## In6Te2SeS12 (space group #87)
B3LYP results
remark: doubtful: it includes the strain energy of another functional's geometry
energy of mixing from In2TeS4 and In2SeS4 in the I4/m structure: 3.978 meV/atom